formula & case & theory & remark & total Bader charge of the atoms that came from the gas (at the transition state) [e] & total Bader charge of the atoms that came from the gas (with the products adsorbed) [e] \\
\hline
non-crystalline SiO₂ with free OH at an areal density of 1.4 nm⁻² & etch step (*O)2SiF2 + Cl2(g) → (*O)SiClF2 + *OCl (Cl2 breaking the Si-O back bond; once the site has reacted with 1 HF), attack on the 1.59 Å bond of the Si with pre-reaction bonds to F (1.58, 1.58 Å) and O (1.59, 1.60 Å), in a cell of 1.45 nm² & r2SCAN+rVV10 & one patch of a glass that a learned potential made; one site of one small amorphous model; the surface is metastable, as it has a lower form; charges from the smooth valence density & -0.40 & -0.49 \\